Calculated properties

ωB97X-D3(BJ) gives the gas-phase protonolysis TS for SiH₂I₂ + (CH₃)₂NNH₂ → SiHI₂NHN(CH₃)₂ + H₂ (singlet pathway) a length of the forming H–H bond of 1.09 Å and a Mayer bond index of the incipient H–H bond of 0.41.

ωB97X-D3(BJ) predicts that the gas-phase protonolysis TS for SiH₂ClN(CH₃)₂ + HCl → SiHCl₂N(CH₃)₂ + H₂ (singlet pathway) has a length of the forming H–H bond of 0.89 Å and a Mayer bond index of the incipient H–H bond of 0.50.

ωB97X-D3(BJ) gives the transition state of the gas-phase protolysis SiHCl3 + CH3CH2OH → SiCl3OCH2CH3 + H2 (singlet path) a length of the forming H–H bond of 1.11 Å and a Mayer bond index of the incipient H–H bond of 0.37.

ωB97X-D3(BJ) gives the gas-phase formation of RhH₃F₃ and HF from RhH₂F₄ and H₂ by protonolysis a reactive hydrogen–hydrogen bond length in the second reactant of 0.76 Å and a Mayer bond index of the reacting H–H bond of the second reactant of 1.00.